Relaxed structures from a DFT study of Ar on W's site at the ⟨100⟩ edge dislocation in W (Im-3m)

They can include metastable forms and reference structures, such as a clean host or a free molecule. Learned potentials proposed many of the starting structures, and made any amorphous part.

The defect in the dipole's cell (ArW587), relaxed in PBEsol with the first 380 atoms held:
588
Lattice="33.445 0 0 0.0809 31.2054 2.2307 0 0 8.9226" pbc="T T T"
W 15.821 0.064 2.232
W 12.425 0.322 2.232
W 24.232 1.835 2.231
W 20.968 1.888 2.232
W 27.504 1.912 2.231
W 30.802 2.045 2.232
W 17.658 2.068 2.232
W 0.664 2.185 2.232
W 3.999 2.333 2.232
W 14.274 2.309 2.232
W 7.396 2.539 2.232
W 10.779 2.627 2.232
W 22.636 4.068 2.231
W 25.859 4.076 2.231
W 19.402 4.161 2.232
W 29.096 4.163 2.231
W 16.137 4.323 2.232
W 32.348 4.284 2.231
W 2.171 4.414 2.232
W 12.809 4.541 2.233
W 5.481 4.56 2.232
W 8.957 4.834 2.232
W 21.084 6.326 2.231
W 24.266 6.288 2.231
W 27.449 6.329 2.231
W 17.896 6.437 2.232
W 30.641 6.422 2.231
W 0.392 6.541 2.232
W 14.69 6.59 2.232
W 3.595 6.667 2.232
W 11.393 6.681 2.233
W 6.807 6.814 2.232
W 22.718 8.534 2.231
W 25.854 8.534 2.232
W 19.59 8.608 2.232
W 28.993 8.598 2.231
W 16.487 8.743 2.232
W 32.126 8.707 2.232
W 1.792 8.837 2.232
W 13.454 8.913 2.232
W 4.85 8.987 2.232
W 7.802 9.185 2.233
W 10.563 9.183 2.232
W 21.205 10.814 2.231
W 24.3 10.77 2.231
W 27.401 10.803 2.231
W 18.135 10.932 2.232
W 30.495 10.9 2.231
W 0.12 11.032 2.232
W 15.109 11.109 2.232
W 3.159 11.185 2.232
W 12.132 11.34 2.232
W 6.156 11.366 2.233
W 9.147 11.52 2.232
W 22.769 13.034 2.231
W 25.846 13.027 2.231
W 19.71 13.134 2.232
W 28.918 13.105 2.231
W 31.969 13.237 2.232
W 16.683 13.304 2.232
W 13.679 13.516 2.232
W 21.245 15.331 2.231
W 24.306 15.262 2.231
W 27.367 15.314 2.231
W 30.408 15.446 2.232
W 18.22 15.505 2.232
W 15.21 15.702 2.232
W 22.773 17.513 2.232
W 25.827 17.508 2.231
W 28.854 17.647 2.232
W 19.751 17.691 2.232
W 16.747 17.902 2.232
W 24.283 19.686 2.232
W 27.274 19.84 2.231
W 21.297 19.866 2.232
W 18.321 20.097 2.232
W 22.867 22.024 2.232
W 25.628 22.022 2.231
W 19.975 22.294 2.232
W 16.943 22.464 2.232
W 26.622 24.393 2.232
W 22.036 24.525 2.231
W 18.74 24.617 2.232
W 24.471 26.372 2.232
W 27.949 26.646 2.232
W 20.621 26.665 2.232
W 17.293 26.883 2.232
W 22.651 28.58 2.232
W 26.033 28.667 2.232
W 19.156 28.898 2.232
W 29.43 28.874 2.232
W 15.771 29.138 2.232
W 24.314 30.817 2.231
W 21.004 30.885 2.232
W 27.634 30.936 2.232
W 17.608 31.142 2.232
W 30.98 31.095 2.232
W 14.101 0.205 4.463
W 22.601 1.844 4.462
W 25.863 1.861 4.462
W 19.317 1.969 4.462
W 29.15 1.976 4.462
W 32.454 2.115 4.462
W 15.971 2.182 4.463
W 2.324 2.257 4.463
W 12.457 2.529 4.462
W 9.075 2.605 4.463
W 21.022 4.102 4.462
W 24.245 4.059 4.462
W 27.475 4.113 4.462
W 17.77 4.238 4.462
W 30.719 4.221 4.462
W 0.532 4.348 4.462
W 14.488 4.428 4.463
W 3.808 4.481 4.462
W 7.179 4.674 4.463
W 10.594 4.912 4.462
W 22.674 6.297 4.462
W 25.855 6.3 4.462
W 19.489 6.374 4.462
W 29.042 6.37 4.462
W 16.29 6.512 4.463
W 32.237 6.48 4.462
W 1.988 6.603 4.462
W 5.187 6.731 4.463
W 13.061 6.655 4.463
W 8.479 6.904 4.462
W 24.284 8.525 4.462
W 21.151 8.563 4.462
W 27.423 8.559 4.462
W 30.56 8.65 4.462
W 18.032 8.67 4.462
W 0.24 8.77 4.463
W 14.951 8.826 4.463
W 3.329 8.908 4.463
W 11.968 9.009 4.462
W 6.335 9.067 4.464
W 9.197 9.36 4.463
W 22.75 10.782 4.462
W 25.85 10.777 4.462
W 28.95 10.845 4.462
W 19.666 10.865 4.462
W 16.614 11.014 4.463
W 32.033 10.962 4.462
W 1.644 11.107 4.463
W 13.614 11.212 4.463
W 4.661 11.273 4.463
W 7.637 11.475 4.463
W 10.658 11.481 4.463
W 24.307 13.019 4.462
W 21.236 13.073 4.462
W 27.384 13.057 4.462
W 18.192 13.211 4.462
W 30.446 13.166 4.462
W 0.043 13.313 4.463
W 15.179 13.408 4.463
W 12.176 13.619 4.463
W 22.773 15.28 4.462
W 25.84 15.273 4.462
W 19.729 15.409 4.462
W 28.889 15.375 4.462
W 16.715 15.603 4.463
W 24.299 17.484 4.462
W 21.254 17.587 4.462
W 27.344 17.567 4.462
W 18.251 17.799 4.463
W 22.772 19.725 4.462
W 25.793 19.731 4.462
W 28.769 19.934 4.463
W 19.815 19.994 4.463
W 16.815 20.193 4.462
W 24.233 21.846 4.462
W 27.095 22.14 4.462
W 21.462 22.197 4.463
W 18.479 22.38 4.463
W 24.951 24.303 4.463
W 28.242 24.476 4.462
W 20.368 24.551 4.462
W 17.139 24.695 4.463
W 22.834 26.295 4.463
W 26.25 26.533 4.463
W 18.942 26.778 4.462
W 24.354 28.601 4.462
W 20.972 28.678 4.463
W 27.746 28.783 4.462
W 17.459 29.025 4.463
W 22.663 30.819 4.462
W 25.969 30.86 4.463
W 19.329 31.001 4.462
W 29.31 31.017 4.463
W 15.821 0.064 6.694
W 12.425 0.322 6.694
W 24.232 1.835 6.693
W 20.968 1.888 6.693
W 27.504 1.912 6.693
W 30.802 2.045 6.693
W 17.658 2.068 6.693
W 0.664 2.185 6.693
W 3.999 2.333 6.693
W 14.274 2.309 6.694
W 7.396 2.539 6.694
W 10.779 2.627 6.694
W 22.636 4.068 6.693
W 25.859 4.076 6.693
W 19.402 4.161 6.693
W 29.096 4.163 6.693
W 16.137 4.323 6.693
W 32.348 4.284 6.693
W 2.171 4.414 6.693
W 12.809 4.541 6.694
W 5.481 4.56 6.694
W 8.957 4.834 6.694
W 21.084 6.326 6.693
W 24.266 6.288 6.693
W 27.449 6.329 6.693
W 17.896 6.437 6.693
W 30.641 6.422 6.693
W 0.392 6.541 6.693
W 14.69 6.59 6.693
W 3.595 6.667 6.693
W 11.393 6.681 6.694
W 6.807 6.814 6.693
W 22.718 8.534 6.693
W 25.854 8.534 6.693
W 19.59 8.608 6.693
W 28.993 8.598 6.693
W 16.487 8.743 6.693
W 32.126 8.707 6.693
W 1.792 8.837 6.693
W 13.454 8.913 6.693
W 4.85 8.987 6.694
W 7.802 9.185 6.694
W 10.563 9.183 6.694
W 21.205 10.814 6.693
W 24.3 10.77 6.692
W 27.401 10.803 6.693
W 18.135 10.932 6.693
W 30.495 10.9 6.693
W 0.12 11.032 6.693
W 15.109 11.109 6.693
W 3.159 11.185 6.693
W 12.132 11.34 6.693
W 6.156 11.366 6.694
W 9.147 11.52 6.694
W 22.769 13.034 6.693
W 25.846 13.027 6.693
W 19.71 13.134 6.693
W 28.918 13.105 6.693
W 31.969 13.237 6.693
W 16.683 13.304 6.693
W 13.679 13.516 6.694
W 21.245 15.331 6.693
W 24.306 15.262 6.693
W 27.367 15.314 6.692
W 30.408 15.446 6.693
W 18.22 15.505 6.693
W 15.21 15.702 6.693
W 22.773 17.513 6.693
W 25.827 17.508 6.693
W 28.854 17.647 6.693
W 19.751 17.691 6.693
W 16.747 17.902 6.693
W 24.283 19.686 6.693
W 27.274 19.84 6.693
W 21.297 19.866 6.693
W 18.321 20.097 6.693
W 22.867 22.024 6.693
W 25.628 22.022 6.692
W 19.975 22.294 6.693
W 16.943 22.464 6.693
W 26.622 24.393 6.693
W 22.036 24.525 6.692
W 18.74 24.617 6.693
W 24.471 26.372 6.693
W 27.949 26.646 6.693
W 20.621 26.665 6.693
W 17.293 26.883 6.693
W 22.651 28.58 6.693
W 26.033 28.667 6.693
W 19.156 28.898 6.693
W 29.43 28.874 6.694
W 15.771 29.138 6.694
W 24.314 30.817 6.693
W 21.004 30.885 6.693
W 27.634 30.936 6.693
W 17.608 31.142 6.693
W 30.98 31.095 6.693
W 14.101 0.205 8.925
W 22.601 1.844 8.924
W 25.863 1.861 8.924
W 19.317 1.969 8.924
W 29.15 1.976 8.924
W 32.454 2.115 8.924
W 15.971 2.182 8.924
W 2.324 2.257 8.924
W 12.457 2.529 8.924
W 9.075 2.605 8.925
W 21.022 4.102 8.924
W 24.245 4.059 8.924
W 27.475 4.113 8.924
W 17.77 4.238 8.924
W 30.719 4.221 8.924
W 0.532 4.348 8.924
W 14.488 4.428 8.925
W 3.808 4.481 8.924
W 7.179 4.674 8.924
W 10.594 4.912 8.924
W 22.674 6.297 8.924
W 25.855 6.3 8.924
W 19.489 6.374 8.924
W 29.042 6.37 8.923
W 16.29 6.512 8.924
W 32.237 6.48 8.924
W 1.988 6.603 8.924
W 5.187 6.731 8.925
W 13.061 6.655 8.925
W 8.479 6.904 8.924
W 24.284 8.525 8.924
W 21.151 8.563 8.924
W 27.423 8.559 8.924
W 30.56 8.65 8.924
W 18.032 8.67 8.924
W 0.24 8.77 8.924
W 14.951 8.826 8.924
W 3.329 8.908 8.924
W 11.968 9.009 8.924
W 6.335 9.067 8.925
W 9.196 9.36 8.925
W 22.75 10.782 8.924
W 25.85 10.777 8.924
W 28.95 10.845 8.924
W 19.666 10.865 8.924
W 16.614 11.014 8.925
W 32.033 10.962 8.924
W 1.644 11.107 8.925
W 13.614 11.212 8.924
W 4.661 11.273 8.925
W 7.637 11.475 8.925
W 10.658 11.481 8.925
W 24.307 13.019 8.924
W 21.236 13.073 8.924
W 27.384 13.057 8.924
W 18.192 13.211 8.924
W 30.446 13.166 8.924
W 0.043 13.313 8.925
W 15.179 13.408 8.924
W 12.176 13.619 8.925
W 22.773 15.28 8.924
W 25.84 15.273 8.924
W 19.729 15.409 8.924
W 28.889 15.375 8.924
W 16.715 15.603 8.924
W 24.299 17.484 8.923
W 21.254 17.587 8.923
W 27.344 17.567 8.923
W 18.251 17.799 8.923
W 22.772 19.725 8.923
W 25.793 19.731 8.923
W 28.769 19.934 8.923
W 19.815 19.994 8.923
W 16.815 20.193 8.923
W 24.233 21.846 8.923
W 27.095 22.14 8.923
W 21.462 22.197 8.924
W 18.479 22.38 8.923
W 24.951 24.303 8.924
W 28.242 24.476 8.923
W 20.368 24.551 8.923
W 17.139 24.695 8.923
W 22.834 26.295 8.924
W 26.25 26.533 8.923
W 18.942 26.778 8.923
W 24.354 28.601 8.923
W 20.972 28.678 8.924
W 27.746 28.783 8.923
W 17.459 29.025 8.923
W 22.663 30.819 8.923
W 25.969 30.86 8.923
W 19.329 31.001 8.923
W 29.31 31.017 8.923
W 2.449 0.113 2.232
W 5.795 0.271 2.232
W 9.116 0.391 2.233
W 1.557 13.392 2.232
W 4.576 13.558 2.233
W 7.604 13.697 2.233
W 10.657 13.693 2.232
W 33.437 15.603 2.232
W 3.02 15.761 2.236
W 6.063 15.888 2.232
W 9.126 15.945 2.236
W 12.184 15.876 2.232
W 31.872 17.813 2.232
W 1.459 17.972 2.231
W 4.508 18.088 2.227
W 13.719 18.072 2.232
W 7.585 18.168 2.227
W 10.659 18.177 2.231
W 30.27 20.022 2.232
W 33.307 20.174 2.231
W 2.934 20.308 2.231
W 15.295 20.275 2.231
W 6.026 20.368 2.203
W 9.127 20.442 2.233
W 12.225 20.393 2.231
W 28.578 22.22 2.231
W 31.636 22.37 2.232
W 1.293 22.499 2.229
W 4.43 22.607 2.214
W 13.84 22.599 2.231
W 7.581 22.677 2.215
W 10.721 22.674 2.23
W 29.834 24.541 2.232
W 33.036 24.666 2.231
W 2.788 24.78 2.23
W 15.534 24.769 2.231
W 5.982 24.916 2.2
W 9.166 24.918 2.23
W 12.348 24.882 2.232
W 31.259 26.793 2.232
W 1.083 26.921 2.231
W 14.027 27.046 2.232
W 4.329 27.056 2.227
W 7.576 27.145 2.227
W 10.793 27.137 2.231
W 32.765 29.022 2.231
W 2.625 29.161 2.236
W 5.925 29.301 2.232
W 12.462 29.319 2.232
W 9.2 29.372 2.237
W 0.781 0.038 4.463
W 4.117 0.19 4.462
W 7.462 0.348 4.462
W 10.767 0.389 4.463
W 5.683 2.424 4.463
W 3.068 13.474 4.463
W 6.086 13.639 4.463
W 9.131 13.722 4.463
W 31.922 15.523 4.463
W 1.506 15.682 4.463
W 4.541 15.832 4.463
W 13.701 15.797 4.463
W 7.589 15.934 4.463
W 10.657 15.926 4.463
W 30.362 17.732 4.462
W 33.39 17.893 4.462
W 15.236 17.996 4.462
W 2.989 18.05 4.463
W 6.044 18.148 4.463
W 12.189 18.133 4.463
W 9.114 18.201 4.463
W 31.784 20.1 4.462
W 1.387 20.238 4.462
W 4.47 20.341 4.463
W 13.763 20.342 4.463
W 7.582 20.417 4.463
W 10.687 20.421 4.463
W 30.101 22.299 4.462
W 33.187 22.437 4.462
W 15.397 22.537 4.463
W 2.828 22.553 4.463
W 12.28 22.644 4.463
Ar 6.009 22.665 4.461
W 9.186 22.684 4.463
W 31.44 24.604 4.463
W 1.182 24.729 4.462
W 4.375 24.849 4.463
W 13.941 24.834 4.462
W 7.592 24.927 4.463
W 10.768 24.915 4.463
W 29.622 26.726 4.462
W 32.902 26.861 4.462
W 2.721 26.975 4.463
W 15.659 26.969 4.462
W 5.956 27.093 4.463
W 9.178 27.139 4.463
W 12.404 27.107 4.463
W 31.105 28.95 4.462
W 0.974 29.092 4.463
W 4.283 29.231 4.462
W 14.113 29.238 4.463
W 7.564 29.347 4.463
W 10.83 29.366 4.463
W 32.647 31.17 4.462
W 2.449 0.111 6.693
W 5.795 0.272 6.694
W 9.116 0.389 6.694
W 1.557 13.392 6.694
W 4.576 13.558 6.693
W 7.604 13.697 6.693
W 10.657 13.693 6.694
W 33.437 15.603 6.694
W 3.02 15.761 6.69
W 6.063 15.888 6.694
W 9.126 15.946 6.69
W 12.184 15.876 6.694
W 31.872 17.813 6.693
W 1.459 17.972 6.694
W 4.509 18.089 6.699
W 13.719 18.072 6.693
W 7.585 18.168 6.699
W 10.659 18.177 6.694
W 30.27 20.021 6.693
W 33.308 20.174 6.693
W 2.934 20.308 6.694
W 15.295 20.275 6.693
W 6.026 20.369 6.722
W 9.127 20.442 6.694
W 12.225 20.393 6.694
W 28.578 22.22 6.693
W 31.636 22.37 6.694
W 1.293 22.499 6.696
W 4.429 22.607 6.711
W 13.84 22.599 6.694
W 7.58 22.677 6.71
W 10.721 22.674 6.696
W 29.833 24.541 6.693
W 33.036 24.666 6.694
W 2.788 24.78 6.695
W 15.533 24.769 6.693
W 5.981 24.915 6.725
W 9.166 24.918 6.696
W 12.348 24.882 6.694
W 31.259 26.793 6.693
W 1.083 26.92 6.694
W 14.027 27.046 6.693
W 4.329 27.056 6.699
W 7.575 27.144 6.699
W 10.793 27.138 6.694
W 32.765 29.023 6.693
W 2.625 29.161 6.689
W 5.926 29.301 6.694
W 12.462 29.32 6.694
W 9.2 29.372 6.69
W 0.781 0.038 8.923
W 4.118 0.191 8.925
W 7.462 0.348 8.925
W 10.767 0.389 8.925
W 5.683 2.424 8.925
W 3.068 13.476 8.924
W 6.086 13.638 8.925
W 9.131 13.723 8.924
W 31.923 15.523 8.924
W 1.505 15.682 8.924
W 4.539 15.827 8.924
W 13.7 15.798 8.924
W 7.591 15.931 8.924
W 10.657 15.926 8.924
W 30.362 17.732 8.924
W 33.386 17.895 8.923
W 2.98 18.035 8.924
W 15.237 17.996 8.924
W 6.045 18.141 8.924
W 12.193 18.135 8.924
W 9.125 18.185 8.924
W 31.786 20.1 8.923
W 1.397 20.242 8.924
W 4.473 20.346 8.924
W 13.762 20.342 8.924
W 7.582 20.417 8.924
W 10.675 20.425 8.924
W 30.102 22.299 8.923
W 33.197 22.437 8.923
W 15.396 22.537 8.924
W 2.885 22.556 8.923
W 6.006 22.648 8.924
W 12.27 22.644 8.924
W 9.128 22.683 8.924
W 31.442 24.603 8.924
W 1.195 24.728 8.924
W 4.38 24.849 8.924
W 13.94 24.833 8.924
W 7.582 24.921 8.924
W 10.754 24.913 8.924
W 29.621 26.726 8.924
W 32.899 26.858 8.924
W 2.707 26.99 8.924
W 15.66 26.969 8.924
W 5.956 27.102 8.924
W 12.407 27.104 8.924
W 9.189 27.154 8.924
W 31.105 28.95 8.924
W 0.973 29.093 8.924
W 4.278 29.235 8.924
W 14.112 29.238 8.924
W 7.568 29.351 8.924
W 10.83 29.365 8.924
W 32.647 31.171 8.924

The defect in the perfect supercell (ArW251), relaxed in PBEsol with the first 46 atoms held:
252
Lattice="22.0824 0 0 11.0412 20.0759 0 0 0 8.9226" pbc="T T T"
W 11.041 2.231 0
W 11.041 6.692 0
W 6.309 8.923 0
W 9.464 8.923 0
W 12.619 8.923 0
W 15.773 8.923 0
W 20.505 11.153 0
W 23.66 11.153 0
W 22.082 13.384 0
W 22.082 17.845 0
W 11.041 0 2.231
W 11.041 4.461 2.231
W 9.464 6.692 2.231
W 12.619 6.692 2.231
W 7.887 8.923 2.231
W 11.041 8.923 2.231
W 14.196 8.923 2.231
W 18.928 11.153 2.231
W 22.082 11.153 2.231
W 25.237 11.153 2.231
W 20.505 13.384 2.231
W 23.66 13.384 2.231
W 22.082 15.615 2.231
W 11.041 2.231 4.461
W 11.041 6.692 4.461
W 6.309 8.923 4.461
W 9.464 8.923 4.461
W 12.619 8.923 4.461
W 15.773 8.923 4.461
W 20.505 11.153 4.461
W 23.66 11.153 4.461
W 22.082 13.384 4.461
W 22.082 17.845 4.461
W 11.041 0 6.692
W 11.041 4.461 6.692
W 9.464 6.692 6.692
W 12.619 6.692 6.692
W 7.887 8.923 6.692
W 11.041 8.923 6.692
W 14.196 8.923 6.692
W 18.928 11.153 6.692
W 22.082 11.153 6.692
W 25.237 11.153 6.692
W 20.505 13.384 6.692
W 23.66 13.384 6.692
W 22.082 15.615 6.692
W 9.463 0 0
W 12.618 0 0
W 15.769 0.001 0.002
W 1.588 2.244 0.002
W 4.742 2.234 0
W 7.887 2.23 0
W 14.194 2.232 0
W 17.34 2.236 0
W 3.147 4.449 0
W 6.306 4.463 0.001
W 9.463 4.461 0
W 12.619 4.462 0
W 15.776 4.465 0
W 18.935 4.451 0
W 22.082 4.46 0.001
W 4.733 6.694 0.001
W 7.888 6.693 0
W 14.195 6.694 0
W 17.349 6.694 0
W 20.506 6.691 0.001
W 23.657 6.69 0
W 18.927 8.924 0
W 22.082 8.922 0
W 25.238 8.923 0.001
W 7.886 11.153 -0.001
W 11.041 11.154 0
W 14.196 11.152 0
W 17.349 11.154 0
W 26.815 11.154 0
W 9.467 13.386 -0.001
W 15.774 13.382 0
W 18.928 13.383 0
W 25.236 13.383 0
W 17.347 15.611 0
W 20.504 15.614 0
W 23.66 15.615 0
W 26.817 15.613 -0.001
W 29.976 15.628 0
W 12.634 17.826 0.001
W 15.784 17.84 0
W 18.929 17.844 0
W 25.236 17.846 0
W 28.381 17.843 -0.001
W 14.243 20.073 0.001
W 1.583 -0.001 2.247
W 4.742 -0.001 2.233
W 7.886 -0.001 2.23
W 14.194 0.001 2.233
W 17.34 0.001 2.233
W 20.502 0 2.242
W 3.154 2.228 2.232
W 6.311 2.231 2.231
W 9.463 2.23 2.23
W 12.618 2.232 2.23
W 15.772 2.232 2.231
W 18.928 2.228 2.231
W 4.731 4.459 2.232
W 7.886 4.462 2.231
W 14.196 4.463 2.231
W 17.351 4.46 2.231
W 20.502 4.474 2.237
W 23.663 4.472 2.237
W 6.31 6.693 2.231
W 15.773 6.693 2.231
W 18.926 6.692 2.227
W 22.082 6.696 2.231
W 25.239 6.691 2.227
W 17.35 8.924 2.23
W 20.504 8.924 2.23
W 23.66 8.923 2.23
W 26.815 8.924 2.231
W 6.309 11.153 2.23
W 9.463 11.153 2.229
W 12.619 11.152 2.229
W 15.774 11.153 2.231
W 7.884 13.385 2.225
W 11.042 13.38 2.23
W 14.198 13.384 2.226
W 17.351 13.384 2.231
W 26.814 13.385 2.23
W 9.46 15.604 2.235
W 12.621 15.603 2.235
W 15.772 15.617 2.231
W 18.927 15.613 2.231
W 25.237 15.614 2.23
W 28.392 15.618 2.231
W 14.196 17.848 2.231
W 17.351 17.844 2.231
W 20.504 17.845 2.231
W 23.659 17.846 2.23
W 26.812 17.845 2.231
W 29.97 17.85 2.231
W 22.081 2.266 2.26
W 11.042 17.81 2.259
W -0.001 0 4.461
W 3.137 0 4.461
W 6.301 -0.001 4.461
W 9.463 -0.001 4.461
W 12.619 0.001 4.462
W 15.781 0.001 4.461
W 18.945 0 4.461
W 1.581 2.243 4.462
W 4.729 2.232 4.462
W 7.886 2.23 4.462
W 14.197 2.232 4.461
W 17.354 2.233 4.461
W 20.499 2.244 4.46
W 3.158 4.465 4.462
W 6.309 4.461 4.462
W 9.463 4.461 4.462
W 12.618 4.462 4.461
W 15.774 4.462 4.461
W 18.924 4.466 4.461
W 22.082 4.47 4.461
W 4.733 6.693 4.462
W 7.886 6.692 4.462
W 14.196 6.692 4.461
W 17.349 6.694 4.461
W 20.503 6.697 4.461
W 23.661 6.695 4.462
W 18.927 8.923 4.462
W 22.083 8.924 4.462
W 25.237 8.921 4.461
W 7.886 11.155 4.461
W 11.041 11.152 4.461
W 14.197 11.154 4.461
W 17.35 11.154 4.461
W 26.814 11.155 4.461
W 9.462 13.381 4.46
W 12.62 13.38 4.461
W 15.775 13.383 4.461
W 18.928 13.384 4.462
W 25.237 13.384 4.461
W 28.39 13.383 4.461
W 11.042 15.606 4.46
W 14.199 15.61 4.461
W 17.349 15.615 4.461
W 20.505 15.614 4.462
W 23.66 15.615 4.461
W 26.815 15.616 4.461
W 29.965 15.612 4.46
W 12.623 17.833 4.461
W 15.769 17.843 4.461
W 18.926 17.845 4.461
W 25.237 17.846 4.461
W 28.394 17.845 4.461
W 31.541 17.832 4.459
W 1.578 0 6.681
W 4.741 -0.001 6.688
W 7.887 -0.001 6.69
W 14.195 0.001 6.692
W 17.34 0.001 6.69
W 20.498 0 6.674
W 3.153 2.226 6.691
W 6.311 2.231 6.692
W 9.464 2.231 6.692
W 12.619 2.231 6.692
W 15.772 2.232 6.692
W 18.927 2.228 6.691
W 22.079 2.267 6.663
W 4.731 4.458 6.692
W 7.886 4.462 6.692
W 14.196 4.463 6.692
W 17.352 4.46 6.691
W 20.501 4.474 6.687
W 23.663 4.472 6.687
W 6.309 6.692 6.692
W 15.773 6.693 6.692
W 18.925 6.692 6.696
W 22.082 6.696 6.692
W 25.239 6.691 6.697
W 17.35 8.924 6.692
W 20.504 8.924 6.693
W 23.661 8.923 6.693
W 26.814 8.924 6.692
W 6.309 11.152 6.692
W 9.463 11.153 6.692
W 12.62 11.152 6.693
W 15.773 11.152 6.692
W 7.885 13.385 6.696
W 11.042 13.38 6.691
W 14.198 13.384 6.696
W 17.35 13.383 6.692
W 26.813 13.384 6.692
W 9.46 15.603 6.685
W 12.622 15.602 6.685
W 15.772 15.617 6.691
W 18.927 15.613 6.692
W 25.237 15.614 6.692
W 28.392 15.618 6.69
W 11.041 17.808 6.66
W 14.195 17.848 6.69
W 17.351 17.844 6.691
W 20.505 17.844 6.692
W 23.659 17.846 6.692
W 26.812 17.846 6.691
W 29.969 17.848 6.69
W 6.313 -0.001 8.92
W 18.885 0.003 8.922
W 20.49 2.25 8.921
W 12.617 13.385 8.922
W 28.39 13.383 8.921
W 11.041 15.616 8.921
W 14.188 15.625 8.922
W 31.535 17.831 8.919
Ar 11.053 20.073 8.915
